Calculated properties

TiSn3SSe7 (space group P3m1), +1.5% biaxial strain in the (0001) plane
functional: vdW-DF-cx
remark: doubtful: the gap is so narrow that the bands may be crossed or inverted
calculated electronic band gap: 0.13 eV

LaYO3 (space group Imma)
functional: mBJ
remark: doubtful
electron effective mass: 3.42 m_0

ScRhSi (space group Pnma)
functional: DFT-LDA
DOS within ~0.4 eV of EF: 0.498 states/eV per atom

Mn6ZnGe (space group P-6m2)
functional: r²SCAN
bulk modulus B0: 67 GPa

W3Ta7 (space group C2/m)
functional: DFT-LDA
DOS within ~0.2 eV of EF: 0.998 states/eV per atom

CrV2CN2 (space group Fmmm)
functional: HSE
remark: doubtful
V/N: 8.8 Å^3/atom

NaAu3ZrTe4 (space group P-42m)
functional: mTASK
calculated direct band gap: 1.157 eV

Sc4CoCu3 (space group P4/mmm)
functional: GGA-PBEsol
polycrystalline Poisson's ratio ν (Hill average): 0.312
isotropic aggregate VP: 5.421 km/s
polycrystalline shear wave velocity: 2.836 km/s
elastic-constant Debye temperature TD: 374.4 K